DFT results

Formula & Symmetry & System & Theory & Remark & Result \\
\hline
sinoite (Si₂N₂O) & - & carbon incorporated on the nitrogen sublattice (C_{N}), total spin moment of 1 μB in the 0 charge state and 0 μB in the -1 charge state & DFT (r2SCAN) & such barriers missed their lab check, and real ones can be far lower & classical barrier for electron capture at charge state 0 (configuration-coordinate diagram) 1.89 eV; Marcus electron-capture barrier, q = 0 1.85 eV; Marcus barrier height for hole trapping at the defect with charge -1 0.34 eV \\
InGaZnO₄ & P2/m, monoclinic & antisite gallium on the zinc sublattice complexed with an oxygen self-interstitial (Ga_{Zn}–Oᵢ), ordered cation arrangement, net magnetization 0 μB (q = +1), 1 μB (q = 0), local-minimum rather than ground-state structure for q = +1 & hybrid DFT (HSE06) & a lower electronic state was found; one charge is never the lowest (negative U); the pair isn't bound at some charges; one vibration describes it poorly; from an extrapolated curve; such barriers missed their lab check, and real ones can be far lower & classical barrier for electron capture at charge state +1 (configuration-coordinate diagram) 0.77 eV; Marcus electron-capture barrier, q = +1 0.50 eV; Marcus barrier height for hole trapping at the defect with charge 0 0.12 eV \\